Calculated properties

Task: estimate the MACE-MPA-0 (machine-learned potential) result for CaGa2Si2O8 [P-3c1].
Answer: lowest zone-centre optic mode frequency (negative when imaginary) 58.68 cm^-1

Task: estimate the PET-OMat-S (machine-learned potential) result for Cd3Hg3Zn2Se8 [Cmm2] (+2.4% biaxial strain in the (001) plane, other dimensions held).
Answer: lowest zone-centre optic mode frequency (negative when imaginary) 23.61 cm^-1

Q: What does DFT-PBEsol give for HfZrO4 [P-4m2] (on the lattice of HfTiO4)?
A: The lowest zone-centre optic mode frequency (negative when imaginary) is 139.5 cm^-1, the direction-averaged optical dielectric constant is 5.406, the mean long-wavelength refractive index is 2.325 and the birefringence Δn (ne − no) is -0.041.

Task: estimate the MACE-MPA-0 (machine-learned potential) result for Cs3BrI2 [P4/mmm, No. 123] (biaxially strained by +1.5% in the (001) plane).
Answer: lowest zone-centre optic mode frequency (negative when imaginary) 17.30 cm^-1

Q: What does r²SCAN+D3(BJ)-ATM give for indium(II) telluride [P63/mmc, No. 194]?
A: The lowest zone-centre optic mode frequency (negative when imaginary) is 14.63 cm^-1.

Q: What does DFT-PBEsol give for h-scandium(III) nitride [P63/mmc, No. 194] (-1% axial strain in the [0001] direction)?
A: The lowest zone-centre optic mode frequency (negative when imaginary) is 283.9 cm^-1.

Task: estimate the GFN1-xTB (tight binding) result for zinc-blende Si0.5Ge0.5 (biaxially strained by +1.6% in the (110) plane).
Answer: lowest zone-centre optic mode frequency (negative when imaginary) 311.1 cm^-1

Task: estimate the MACE-MPA-0 (machine-learned potential) result for NaLaGe2O6 [I-42m].
Answer: lowest zone-centre optic mode frequency (negative when imaginary) -82.12 cm^-1

Q: What does optB88-vdW give for 3R-WS2 [R3m] (+1% biaxial strain in the (10-10) plane)?
A: The lowest zone-centre optic mode frequency (negative when imaginary) is 285.9 cm^-1.

Task: estimate the MACE-MPA-0+D3(BJ) (machine-learned potential) result for KScZr2O6 [Amm2, No. 38].
Answer: lowest zone-centre optic mode frequency (negative when imaginary) 59.73 cm^-1

Q: What does DFT-PBEsol give for zirconium(IV) silicate [P21212, No. 18] (lattice fixed to that of GeSiO4)?
A: The lowest zone-centre optic mode frequency (negative when imaginary) is -109.0 cm^-1, the direction-averaged optical dielectric constant is 4.694 and the mean long-wavelength refractive index is 2.167.
As measured, unstrained ZrSiO4 (phase not stated) has an electronic permittivity of 3.8 (refractive index squared). As measured, unstrained ZrSiO4 (zircon, I41/amd) has a refractive index of 1.92 (visible light).

Task: estimate the rigid-ion Morse (force field) result for dicalcium stannate [Pbam, No. 55] (-1% axial strain in the [001] direction).
Answer: lowest zone-centre optic mode frequency (negative when imaginary) 94.02 cm^-1

Task: estimate the PET-OMat-S (machine-learned potential) result for WSiC2 [P63mc].
Answer: lowest zone-centre optic mode frequency (negative when imaginary) 58.69 cm^-1

Q: What does DFT-r2SCAN give for CoAgAl2 [P4/mmm, No. 123] (+2% axial strain in the [001] direction)?
A: The lowest zone-centre optic mode frequency (negative when imaginary) is 85.87 cm^-1.

Q: What does SevenNet-0+D3(BJ) (machine-learned potential) give for Hf2ZrSe6 [P-3m1, No. 164] ((0001) in-plane biaxial strain of +1.6%, no out-of-plane cell relaxation)?
A: The lowest zone-centre optic mode frequency (negative when imaginary) is 19.00 cm^-1.

Task: estimate the DFT-PBEsol result for Mg3SbBi [P3m1, No. 156] (biaxially strained by -0.8% in the (0001) plane).
Answer: lowest zone-centre optic mode frequency (negative when imaginary) 66.15 cm^-1

Task: estimate the MACE-MPA-0 (machine-learned potential) result for lanthanum gadolinium oxide [P3m1, No. 156].
Answer: lowest zone-centre optic mode frequency (negative when imaginary) 90.14 cm^-1

Q: What does DFT-PBEsol give for Cu2CdSnTe4 [I-42m, No. 121]?
A: The lowest zone-centre optic mode frequency (negative when imaginary) is 40.04 cm^-1.

Task: estimate the PET-OMAD-S (machine-learned potential) result for In2GaNAs2 [P3m1, No. 156].
Answer: lowest zone-centre optic mode frequency (negative when imaginary) 36.36 cm^-1

Task: estimate the DFT-r2SCAN result for ordered Sc0.25Ga0.25Al0.5N [Pm, No. 6].
Answer: lowest zone-centre optic mode frequency (negative when imaginary) 152.9 cm^-1, direction-averaged optical dielectric constant 5.113 and mean long-wavelength refractive index 2.261

Task: estimate the MACE-MPA-0 (machine-learned potential) result for ordered Sn0.5Ge0.5Se0.5Te0.5 [R3m, No. 160] (+2% axial strain in the [0001] direction).
Answer: lowest zone-centre optic mode frequency (negative when imaginary) 55.67 cm^-1

Task: estimate the r²SCAN+D3(BJ)-ATM result for dipotassium trisulfide [Cmc21, No. 36] ((001) in-plane biaxial strain of +3%, no out-of-plane cell relaxation).
Answer: lowest zone-centre optic mode frequency (negative when imaginary) 61.52 cm^-1, direction-averaged optical dielectric constant 3.629 and mean long-wavelength refractive index 1.905

Q: What does DFT-PBE give for a 2D sheet of WSeTe (+4.5% in-plane biaxial strain)?
A: The lowest zone-centre optic mode frequency (negative when imaginary) is 131.9 cm^-1.

Q: What does DFT-PBE give for ordered Sn0.5Ge0.5 [Pmma, No. 51] (+2.25% shear deformation between [100] and [010])?
A: The lowest zone-centre optic mode frequency (negative when imaginary) is 48.55 cm^-1.

Task: estimate the DFT-PBEsol result for hcp Ru [P63/mmc].
Answer: lowest zone-centre optic mode frequency (negative when imaginary) 196.1 cm^-1

Q: What does MACE-MPA-0 (machine-learned potential) give for wurtzite aluminium arsenide (lattice fixed to that of GaAs)?
A: The lowest zone-centre optic mode frequency (negative when imaginary) is 86.36 cm^-1.

Task: estimate the DFT-r2SCAN result for ordered Cd0.5Hg0.5Te [P3m1, No. 156] (under uniaxial strain of -3% in the [11-20] direction, other dimensions fixed).
Answer: lowest zone-centre optic mode frequency (negative when imaginary) 19.20 cm^-1

Q: What does MACE-MPA-0 (machine-learned potential) give for Zr2PtZn [P4mm, No. 99]?
A: The lowest zone-centre optic mode frequency (negative when imaginary) is 91.16 cm^-1.

Q: What does DFT-PBEsol give for hcp Ag [P63/mmc]?
A: The lowest zone-centre optic mode frequency (negative when imaginary) is 71.37 cm^-1.

Q: What does DFT-PBEsol give for YPtCu4 [F-43m, No. 216]?
A: The lowest zone-centre optic mode frequency (negative when imaginary) is 104.3 cm^-1.

Task: estimate the PBEsol+D3 result for BiSbSe2Te [R3m].
Answer: lowest zone-centre optic mode frequency (negative when imaginary) 59.03 cm^-1

Q: What does PET-OMAD-S (machine-learned potential) give for GeSi7 [Cmm2] (at 3 GPa)?
A: The lowest zone-centre optic mode frequency (negative when imaginary) is 89.32 cm^-1.